crystal	symmetry	system	functional	remark	result
Ti2SnN	R3m, No. 160	-	PET-MAD-S 1.6 (machine-learned potential)	-	lowest optical phonon frequency at Γ (imaginary shown as negative) 96.37 cm⁻¹
Pt5Au4	I4/mmm	(100) surface, 8.5 Å film	DFT-LDA	doubtful: it includes the strain energy of another functional's geometry	surface energy per unit area 2.4 J/m2
TaIrCo	P6_3/mmc, No. 194	(10-10) face, d_slab = 14.6 Å	N12	-	density of states N(E) averaged over approximately EF ± 0.2 eV 0.779 states/eV per atom
VW2Si6	I4/mmm, No. 139	substitutional tantalum on the vanadium site (Ta_V), 1 out of 4	SCAN+rVV10	doubtful: it includes the strain energy of another functional's geometry	energy of substitution 0.2 eV
MgCu2I4	I-42m, No. 121	-	r2SCAN meta-GGA	-	formation energy from the elements -0.7 eV per atom
La2Ir4GaSi3	C222, No. 21	substitutional gadolinium on the lanthanum site (Gd_La), 1 out of 6	r2SCAN meta-GGA	-	density of states N(E) averaged over approximately EF ± 0.4 eV 0.509 states/eV per atom; spin polarization near the Fermi level -0.63 %; total magnetization of the cell 7.273 μB; maximum site-projected spin moment 7.129 μB
Hf3Zr3TaN8	R-3m, No. 166	neutral zirconium monovacancy (V_Zr), cell size N_atoms = 30	HSE06 hybrid DFT	-	density of states N(E) averaged over approximately EF ± 0.4 eV 0.163 states/eV per atom
NiSnTe4	P2/m, No. 10	neutral tellurium monovacancy (V_Te) (next to 2 Ni), cell size N_atoms = 24	r2SCAN meta-GGA	-	density of states N(E) averaged over approximately EF ± 0.4 eV 0.476 states/eV per atom
Ag5Cu4	I4/mmm, No. 139	(101) face, d_slab = 11.3 Å	HSE06 hybrid DFT	-	density of states N(E) averaged over approximately EF ± 0.2 eV 0.244 states/eV per atom
GeSe2 (germanium(IV) selenide)	C2/m, No. 12	substitutional iodine on the selenium site (I_Se), 1 out of 24	rVV10	doubtful	total magnetization of the cell 0.227 μB; maximum site-projected spin moment 0.024 μB
TiSn4S9Se	P1, No. 1	neutral sulfur monovacancy (V_S) (site 6 of 9), cell size N_atoms = 30	CAM-B3LYP	-	calculated widest gap in the density of states around EF 3.252 eV; calculated E_LUMO − E_HOMO 3.252 eV
Al3VO6	Cm, No. 8	-	DFT (PBEsol)	-	maximum site-projected spin moment 1.826 μB
TiRuRhIn	F-43m, No. 216	-	N12	doubtful: it includes the strain energy of another functional's geometry	formation energy from the elements -0.6 eV per atom
Zn3AlGa4	R-3m, No. 166	-	r2SCAN meta-GGA	-	density of states N(E) averaged over approximately EF ± 0.4 eV 0.320 states/eV per atom
MgScNiCu	F-43m	neutral Cu vacancy, 32-atom cell, from the pure elements	DFT (PBEsol)	-	energy of formation 0.7 eV
Sr2Au3Zn4Sn	P-4m2, No. 115	-	TM	doubtful: it includes the strain energy of another functional's geometry	formation energy from the elements -0.4 eV per atom
Sc5CuSe8	F-43m, No. 216	-	PET-MAD-S 1.6 (machine-learned potential)	-	compression modulus 63 GPa
CaPdAgZn	R3m, No. 160	(11-20) face, d_slab = 4.4 Å	r2SCAN+SOC	-	surface energy per unit area 0.9 J/m2
ordered Mg0.5Cd0.125Zn0.375O	Pm, No. 6	-	DD-RSH-CAM	-	calculated widest gap in the density of states around EF 4.503 eV; calculated E_LUMO − E_HOMO 4.503 eV
Rh12Ti3Al	Fmm2	-	PET-MAD-S 1.6 (machine-learned potential)	-	modulus of rigidity (Hill average) 93.45 GPa; aggregate Young's modulus Y (VRH) 245.2 GPa; ω_max(Γ) of the simulation cell 269.8 cm⁻¹; E_mix (ref. Rh3Al and Rh3Ti, both Pmmn) -4.476 meV/atom; isotropic Poisson ratio (VRH) 0.312; longitudinal sound velocity vl (polycrystalline) 5.731 km s⁻¹
SrLa2ZrO6	R3, No. 146	substitutional nitrogen on the oxygen site (N_O) (next to 1 Zr), 16.7% N-doped	DFT (PBEsol)	-	total magnetization of the cell 1 μB; maximum site-projected spin moment 0.645 μB
MgHg2Te3	Cc, No. 9	(010) face, d_slab = 13.7 Å	HSE06 hybrid DFT	-	surface energy per unit area 0.2 J/m2
Hf4CoAg	P4/mmm	(101) surface, 9.1 Å film	HSE06 hybrid DFT	doubtful	WF 3.1 eV
Ca3PdAl3Ge2	P31m, No. 157	substitutional silicon on the germanium site (Si_Ge), 1 out of 6	r2SCAN meta-GGA	-	density of states N(E) averaged over approximately EF ± 0.4 eV 0.357 states/eV per atom